ScAu2Zn2 (P21/m) was studied in r²SCAN (remark: elastically unstable), where its mass per unit volume equals 11.3 g/cc.
Ba<sub>7</sub>Ca<sub>5</sub> (C2/m) was studied in r²SCAN, where its mass per unit volume equals 2.84 g/cc.